DFT results

At the r2SCAN level, tetragonal Cs₂GeCl₃Br (space group No. 107) (on the lattice of Cs2SnCl3Br) shows an average nearest-neighbor distance of 2.973 Å and an average distance from the Ge site to its 6 nearest neighbors of 2.761 Å.

At the HSE06 level, stannite Cu₂CdSnS₄ (space group No. 121) (+1% uniaxial strain along [100], other dimensions held) shows an average nearest-neighbor distance of 2.386 Å, a minimum distance from Cu to its nearest neighbors of 2.352 Å and a longest Cu bond length in the first coordination shell of 2.352 Å.

At the r2SCAN level, monoclinic CoIrPt₄Al₈ (space group No. 12) (-2.4% biaxial strain in the (010) plane, other dimensions held) shows an average nearest-neighbor distance of 2.469 Å, a minimum distance from Co to its nearest neighbors of 2.506 Å and a longest Co bond length in the first coordination shell of 2.909 Å.

At the PBEsol level, tetragonal AuIn₃As₂S₂ (space group No. 115) (on the lattice of AgIn3As2S2) shows an average nearest-neighbor distance of 2.549 Å and an average distance from the Au site to its 4 nearest neighbors of 2.496 Å.

According to r2SCAN+rVV10, hexagonal HfSTe (space group No. 187) (on the lattice of ReSTe) has an average nearest-neighbor distance of 2.683 Å and an average distance from the Hf site to its 6 nearest neighbors of 2.683 Å.

At the r2SCAN level, rhombohedral ZnB₂SiO₆ (space group No. 148) (on the lattice of NiB2SiO6) shows an average nearest-neighbor distance of 1.487 Å and an average distance from the Zn site to its 6 nearest neighbors of 2.111 Å.

According to r2SCAN, tetragonal Nb₅Te₄ (space group No. 87) (+2.25% shear strain between [001] and [100]) has an average nearest-neighbor distance of 2.806 Å, a minimum distance from Te to its nearest neighbors of 2.789 Å and a longest Te bond length in the first coordination shell of 3.019 Å.

According to r2SCAN+D3(BJ), AuCu2S2 (space group I4/mmm) (on the lattice of AuAg2S2) has an average nearest-neighbor distance of 2.423 Å and an average distance from the Cu site to its 4 nearest neighbors of 2.560 Å.